Calculated properties

Task: estimate the HSE06 on r²SCAN geometries result for a Zn atom (bonded to 4 O at 1.94 to 2.00 Å) (the lower in coupling of 2 such) in a-InZnO (In:Zn = 1:5) (defect-free, quenched sample 3) (remark: such values missed their lab check; a learned potential made the glass).
Answer: nuclear quadrupole coupling constant C_Q of ⁶⁷Zn -11.0 MHz

Q: What does DD-PBE0 on HSE06 geometries give for a nearest-neighbor N_{O}–Ba_{Hf} pair in monoclinic hafnium dioxide (charge +2, spin 1/2, on the O site with 3 Hf at a mean 2.08 Å, about C1 symmetry, nucleus: Ba with 9 O at 2.32 to 3.16 Å and 1 N at 2.85 Å, part of the defect, 2.85 Å from the atom with the most spin) (remark: the isotropic part lacks core polarization)?
A: The isotropic ¹³⁷Ba hyperfine coupling a is 16.1 MHz and the anisotropic ¹³⁷Ba hyperfine parameter b (A∥ = a + 2b) is 2.38 MHz.

Task: estimate the optB88-vdW//rev-vdW-DF2 result for MoO2Br2 adsorbate on Mo5Si3(110), Si-terminated (remark: the same calculation in rev-vdW-DF2 missed its lab check on binding energies).
Answer: Gibbs adsorption energy within the harmonic approximation at 200 °C and 10 Pa -1.32 eV, Gibbs adsorption energy within the harmonic approximation at 300 °C and 10 Pa -1.01 eV and Gibbs adsorption energy within the harmonic approximation at 400 °C and 10 Pa -0.71 eV

Task: estimate the PBEsol result for the band of the O-H stretch of OH bonded to Hf and Si (one mode per cell) at the reacting site after the step O-HfCl2(OH)* + H2O → O-HfCl(OH)2* + HCl (earlier: HfCl4 binds at O-H and loses Cl as HCl, then H2O replaces the grafted group's Cl with OH, releasing HCl) on α-cristobalite SiO2(101) with 4.9 single silanols per nm² (1.6 nm² cell) (remark: the product may have lower forms).
Answer: ⟨d⟩ of the stretching bonds 0.980 Å

Q: What does HSE06-D3(BJ)//r²SCAN+rVV10 give for the etch step Cl(g) → Cl (on its neighbour Si), with none of the surface's bonds parted (the first reaction of Cl• near the Si-Si back bond of (*Ge)(*GeCl)(*Si)SiCl) on Si0.5Ge0.5(100)(2×1) with one Cl per dimer atom (1.22 nm² cell) (remark: this method missed its lab check on barriers; another bond may react more easily; its electronic state is in doubt; one random arrangement of the alloy; semilocal DFT tends to lower or remove radicals' barriers; the etchant has already bound at the start; the saddle may be that of another motion)?
A: The activation barrier relative to the initial state is 0.07 eV.

Q: What does r²SCAN+rVV10 give for the Au adatom on freestanding monolayer 2H-WS2 under 2% biaxial tensile strain (remark: not checked against measurements)?
A: The neutral-state formation energy with face-centred cubic gold as the reference phase is 2.85 eV.

Q: What does r²SCAN give for a Zn atom (bonded to 3 O; to 4 O without the defect; 1.47 Å from the defect) at an O vacancy (charge 0; the missing O was bonded to 2 In and 2 Zn; nearest metals Zn at 1.5 Å, In at 1.9 Å, In at 2.0 Å, Zn at 2.9 Å and Zn at 3.5 Å) in amorphous multicomponent oxide with In, Ga and Zn cations in a mole ratio of 5:1:3 (remark: such values missed their lab check; a learned potential made the glass; the structure isn't a minimum in HSE06)?
A: The nuclear quadrupole coupling constant C_Q of ⁶⁷Zn is -13.9 MHz and the quadrupolar asymmetry is 0.35.

Q: What does HSE06 ΔSCF on r²SCAN+rVV10 geometries give for a surface Al atom (bonded to 5 O, and to N of the adsorbate; 1.6 Å below the adsorbate-free surface's top heavy atom) beside intact adsorbed pyridine on hydroxylated α-Al2O3(1-102), with 4.1 terminal OH and 4.1 bridging OH per nm² (coverage 0.82 per nm²) (remark: its calibration, in a metal, may not carry over)?
A: The Al 2p3/2 core-level binding energy (CLBE, from the surface's pre-adsorption vacuum level, aligned to one measured peak) is 79.03 eV.

Q: What does HSE06 give for near-interface oxygen vacancy in a-Y2O3/a-SiO2 (0.7 Å into the amorphous Y2O3 from interface 1, at a site bonded to 1 Si + 3 Y) (remark: one site in one model; a nearby site is lower; a lower state of another sort isn't counted; this method missed its lab check)?
A: The vertical transition level relative to the a-Y2O3 valence band maximum, q = +1 → 0 is 3.94 eV, the reorganisation energy released in charge state 0 after vertical charge transition from +1 is 1.58 eV, the vertical transition level relative to the a-Y2O3 valence band maximum, q = 0 → +1 is 0.87 eV, the reorganisation energy released in charge state +1 after vertical charge transition from 0 is 1.49 eV and the configuration coordinate displacement ΔQ for the +1/0 transition is 4.0 amu^½ Å.

Task: estimate the rev-vdW-DF2 result for a single Zr adatom on bare TiC(100) (remark: the same calculation in r2SCAN+rVV10 missed its lab check on metal adatoms).
Answer: adsorption energy relative to the free atom (negative = bound) -4.989 eV

Task: estimate the r²SCAN on r²SCAN+rVV10 geometries result for an unsupported (0001) nanosheet of 7 cation layers taken from the wurtzite polymorph of ZnO (P6_3mc) (2×2 cell, with 2 × (OH⁻ added on the positive face and H⁺ added on the negative face), doped with 1 Ga for Zn and 1 N for O per 36 Å² cell, dopants in the middle layers) (remark: not checked against measurements; sensitive to the arrangement of H; its sign can depend on which middle layer the dopants took).
Answer: doping-induced shift of the vacuum level at the positive polar face relative to that at the negative polar face -0.23 eV

Task: estimate the RPBE//rev-vdW-DF2 result for Ru(Me-amd)2(CO)2 adsorbed on Ru(10-15) precovered with 5.9 CH3 per nm² (1.69 nm² cell, Me-amd: N,N'-dimethylacetamidinate) (remark: the same calculation in rev-vdW-DF2 missed its lab check on clean surfaces; the layer rearranges into a higher form than its reference, and a lower one may exist; an adsorbed state may be short-lived; the search may have missed a lower arrangement of the layer).
Answer: coverage-induced change in adsorption energy from the clean surface (positive if weaker) 5.25 eV

Q: What does ωB97M-V/SMD//B3LYP-D4 give for the first transition state in the aqueous cleavage of the Si-O bond of Si(CH2CH2CF3)(CH3)2-OSiH3 (a cluster model of a silylated oxide or low-k film) by HF (3 further explicit waters, etchant at 1 mol/L, associative path; at this point: Si-F forms and 2 H transfers)?
A: The Wiberg bond index of the Si–O bond to the leaving group is 0.49, the central Si atomic charge (IAO) is 1.53 e, the IAO partial charge of the leaving oxygen atom is -1.02 e and the forming-bond Si–F Wiberg index is 0.29.

Task: estimate the PBE0-D3(BJ)/SMD//B3LYP-D4 result for the aqueous oxidation of the Si-Si bond of Si(OH)-Si at a corner of a ten-atom cage cut from silicon and capped with H, as on a (111) face (a cluster model of silicon) by H2O2 with HF (3 further explicit waters, etchant at 1 mol/L, its parts already together, multistep oxidation) (remark: this method missed its lab check).
Answer: largest free energy barrier at 25 °C measured from the reactants or any preceding minimum 96.3 kJ mol⁻¹ and lg(k/s⁻¹) per bond from Eyring theory at 25 °C and c(preassociated etchant) = 1 mol/L -4.1

Q: What does CCSD(T)//ωB97X-D3(BJ) give for the gas-phase dissociative electron attachment e⁻ + MnCpF → MnF + Cp⁻ (remark: not checked against measurements)?
A: The thermochemical onset at 0 K is 1.58 eV.

Task: estimate the r²SCAN result for a free-standing 1.46 nm thick (110) film of OsSi (Pm-3m) (7 atomic layers, 300 K, current along [001]) (remark: not checked against measurements).
Answer: Sharvin conductance per width G_Sh/W at a Fermi-level offset of -0.2 eV 12.8 G₀/nm, Sharvin conductance per width G_Sh/W at a Fermi-level offset of -0.1 eV 12.5 G₀/nm, Sharvin conductance per width G_Sh/W at a Fermi-level offset of +0.1 eV 10.1 G₀/nm and Sharvin conductance per width G_Sh/W at a Fermi-level offset of +0.2 eV 10.0 G₀/nm

Task: estimate the r²SCAN result for Sb at the coincidence interface of Cu(111) with N-terminated TiN(111) (substituting on the most open Cu site, one solute atom per 0.66 nm², matched at 4:3 surface cells, rotated by 30°, TiN strained by -2.4% and -2.4%) (remark: not checked against measurements; an idealized interface, with no sites tried inside the TiN).
Answer: segregation energy relative to a substitutional site in bulk Cu (negative = favorable segregation) 0.16 eV

Task: estimate the HSE06 on r²SCAN geometries result for a Zn atom (neighbours O at 1.89, 1.96 and 2.05 Å; H at 1.61 Å; nearest metal In at 2.93 Å; 1.61 Å from the defect) at interstitial H (charge -1; as H on metal; nearest metals Zn at 1.6 Å, In at 1.9 Å, In at 3.0 Å, In at 3.4 Å and In at 3.5 Å) in amorphous In-Ga-Zn oxide (In:Ga:Zn = 3:1:1) (remark: such values missed their lab check; a learned potential made the glass; usually not the lowest form at this charge).
Answer: nuclear quadrupole coupling constant C_Q of ⁶⁷Zn -24.9 MHz and quadrupolar asymmetry 0.64

Q: What does RPBE + defect scattering theory give for interstitial C next to a vacancy of Y in Al3Y (P63/mmc) (remark: not checked against measurements; probably only metastable against splitting into two defects; another form has nearly the same energy)?
A: The direction-averaged residual resistivity per atomic percent in the dilute limit is 50.5 μΩ cm per at.%.

Task: estimate the PBE0-D3(BJ)/SMD//B3LYP-D4 result for hydrolysis of the Si–O bond in the SiO2 cluster model Si(OSiH3)F2-OSiH3 by H2O in aqueous solution (2 further explicit waters, in pure water, associative path) (remark: this method missed its lab check; the change with temperature is unreliable).
Answer: log10 of the per-bond transition state theory rate in s⁻¹ at 80 °C in pure H2O 2.6 and log10 of the per-bond transition state theory rate in s⁻¹ at 160 °C in pure H2O 2.6

Task: estimate the HSE06 ΔSCF result for an O atom (bonded to 2 Si at 1.57 to 1.59 Å with an angle of 161°; 2.3 Å from the defect's centre; 0.2 Å into the amorphous HfO2 from the SiO2/HfO2 interface nearest the channel's lower face) at interstitial H (charge -1; 0.3 Å into the amorphous HfO2 from the SiO2/HfO2 interface nearest the channel's lower face) in a stack of HfO2/SiO2 on Si(110) (remark: atoms' shifts narrowly missed their lab check; one small model of the interface).
Answer: defect-induced shift in the O 1s binding energy of the same atom -0.90 eV

Q: What does HISS give for Ga vacancy near the pseudomorphic Al0.5Ga0.5N/GaN(0001) interface (1.6 Å into the GaN from interface 2, the N face, (000-1), of GaN against Al0.5Ga0.5N, at a site bonded to 4 N, Fermi level at the VBM of GaN, against α-Ga) (remark: one site in one model; a broken-symmetry spin state; a hybrid's energy for a metal is a doubtful reference; not checked against measurements)?
A: The formation energy of the +1 charge state is 6.77 eV.

Q: What does RPBE ΔSCF on r²SCAN+rVV10 geometries give for an O atom (in C5MoO5; bonded to C; O-C 1.16 Å; one of 3 alike) of reacted Mo(CO)6 (split into C5MoO5 (on Pd) and CO (on Pd)) on clean Pd(111) (coverage 0.95 per nm²) (remark: not checked against measurements; other products may be lower)?
A: The core-level shift (CLS) of O 1s, after addition of the surface's pre-adsorption work function, with respect to O bound to C in the free hexacarbonylmolybdenum(0) molecule is -3.24 eV.

Q: What does harmonic transition-state theory on rev-vdW-DF2 give for the AlH(CH3)* → Al(CH3)* + H* step on the (001) face of Al/Cu-terminated η2-CuAl, indexed with b < c < a (remark: this method missed its lab check on barriers)?
A: The log10 k_f(200 °C) in s⁻¹ is 5.1, the log10 k_f(300 °C) in s⁻¹ is 6.6, the log10 k_f(400 °C) in s⁻¹ is 7.7 and the log10(k_rev/s⁻¹) at 300 °C, per site at unit coverages is 9.2.